First-principles data

Q: What does GLLB-SC give for Li4TiO4 (Cmcm, No. 63) (+1% strain along the [001] axis, no transverse cell relaxation) (remark: doubtful: the k-points may have missed a band edge, or a crossing of bands)?
A: The me* is 5.00 m_0.

Q: What does LDA give for ferroelectric LiTaO3 (R3c, No. 161) (+0.5% strain applied along the [11-20] axis)?
A: The me* is 0.91 m_0.

Q: What does PBE give for Mg2PBr (R3m, No. 160) (ε_biax = -3% in the (11-20) plane, all other strains zero)?
A: The me* is 0.19 m_0.

Task: estimate the GFN1-xTB (tight binding) result for β-Si3N4 (P63/m, No. 176) (+1.5% biaxial strain parallel to (0001)).
Answer: me* 1.23 m_0
In the lab, Si3N4 (amorphous) shows an electron mass of 0.5 m_e (film, approximate value).

Q: What does LDA give for Sn4Se5S3 (Cm, No. 8) (remark: doubtful)?
A: The me* is 0.38 m_0.

Q: What does PBE give for Ba2LaNbO6 (C2/m) (+2% biaxial strain in the (100) plane, other dimensions held)?
A: The me* is 0.87 m_0.

Q: What does LDA give for Mg2ScGa3O8 (Cm, No. 8)?
A: The me* is 0.29 m_0.

Task: estimate the PBE+D3(BJ) result for WMoS2Se2 (P-6m2).
Answer: me* 0.50 m_0

Task: estimate the LDA result for 4H-SiC (+2% biaxial strain parallel to (11-20)).
Answer: me* 0.36 m_0
Experiment gives unstrained SiC (4H, P63mc) an electron mass of 0.36 m_e (conductivity).

Task: estimate the PBEsol result for NaCdBO3 (C2/c, No. 15).
Answer: me* 0.44 m_0

Q: What does PBE give for CdZnSSe (Pmm2, No. 25) (-0.8% biaxial strain parallel to (001))?
A: The me* is 0.10 m_0.

Task: estimate the PBE result for Na3WN3 (Cc) (+0.5% biaxial strain in the (010) plane).
Answer: me* 0.80 m_0